| crystal | symmetry | system | functional | remark | result |
|---|---|---|---|---|---|
| AlBa₂BiSe₂Te₃ | Cmc2₁, orthorhombic | - | r²SCAN | - | formation enthalpy -1.4 eV atom⁻¹ |
| HfPd₂S₄ | I4₁/a, tetragonal | - | r²SCAN | - | compression modulus 121 GPa |
| PtGeS | Pca21 | - | HSE | - | mean atomic volume 17 Å³/atom |
| As₁₂CoFe₃Lu | R3̄, rhombohedral | - | r²SCAN | - | compression modulus 129 GPa |
| N₉Zr₈ | P3̄1m, trigonal | - | r²SCAN | - | formation enthalpy -1.9 eV atom⁻¹ |
| CsGaTe₂ | C2/c, monoclinic | - | vdW-DF-cx | - | theoretical density 4.91 g/cm^3; formation energy ΔE_cp relative to the most competing phases -56 meV per atom |
| InSe₂Ta | P6̄m2, hexagonal | - | r²SCAN | - | mean atomic volume 24 Å³/atom |
| IrZn2 | Cmmm | - | r²SCAN+rVV10 | - | net magnetic moment μ 0.0 μB per atom |
| Mg4CdS5 | I4/m | wavelength: 248, thickness: 2000, diameter: 50, bias: 3, gap: HSE06, bands: semilocal | a photodiode's simulation (drift-diffusion, with HSE06's gap and AMSET on r²SCAN's bands) | - | photodiode f_3dB 3.21 GHz; quantum efficiency under 248 nm illumination 100 %; bandwidth × quantum efficiency 3.21 GHz; J_sat 279.6 A/cm² |
| GeIrTa | F4̄3m, cubic | gap: HSE06, wavelength: 365, period: 100, width: 30, height: 150 | an index that was given by hand | with an index that was given by hand | wire-grid polarizer transmittance at 365 nm 58 %; 365 nm refractive index (RI) of the film 4.01; k (film, λ = 365 nm) 2.44 |
| ZrMo2N4 | Cc | - | r²SCAN | - | shear modulus of elasticity 124 GPa; modulus of elasticity in tension 321 GPa |
| As₅Si₇ | P2/m, monoclinic | - | r²SCAN | - | shear modulus of elasticity 21 GPa; modulus of elasticity in tension 51 GPa |